Simulation summary

crystal & space group & functional & result \\
\hline
BiUTe & #129 & r2SCAN+rVV10 & EFG tensor eigenvalue V$_{zz}$ for Bi -87.5 ×10²¹ V/m²; EFG asymmetry parameter η at the Bi site 0.00; magnitude of C$_Q$(Bi) 893 MHz; max. NQR freq. (Bi) 149 MHz; EFG tensor eigenvalue V$_{zz}$ for Te -5.70 ×10²¹ V/m²; EFG asymmetry parameter η at the Te site 0.00 \\
BaB$_2$S$_4$ & #167 & r2SCAN+rVV10 & electron effective mass for density of states calculations 3.3 m_e; effective density of states for electrons at T = 300 K 1.5e+20 cm⁻³; energy offset of the second conduction band from the first 0.00 eV; hole effective mass 1.7 m_e; density of states effective mass of holes 5.2 m_e; valence band effective density of states N$_v$ at 300 K 3e+20 cm⁻³ \\
Ta$_2$NbSe$_4$ & #12 & r2SCAN & average volume per atom 20.2 Å3/atom \\
La$_3$PdSi$_3$ & #12 & r2SCAN & average volume per atom 24.5 Å3/atom \\
YPtSn & #62 & r2SCAN & plasma energy ħω_p 3.85 eV; rms electron group velocity at E$_F$ 5.38 ×10⁵ m/s; product of resistivity and mean free path 19.1 ×10⁻¹⁶ Ω m²; lowest plasma frequency ω$_p$ 3.20 eV; maximum plasma frequency 4.72 eV; product of bulk resistivity and mean free path (ρ$_{0λ}$) along the optimal axis 12.3 ×10⁻¹⁶ Ω m² \\
CaLuGaO$_4$ & #62 & r2SCAN & formation energy -3.08 eV atom⁻¹ \\
Ba$_5$Al$_5$Sb & #187 & r2SCAN & density of states at the Fermi level 0.19 per eV per atom \\
LaAu$_2$Al$_3$ & #191 & r2SCAN & mean atoms-in-molecules (AIM) basin volume for La 22.2 Å^3; mean atoms-in-molecules (AIM) basin volume for Au 28.4 Å^3; mean atoms-in-molecules (AIM) basin volume for Al 13.0 Å^3 \\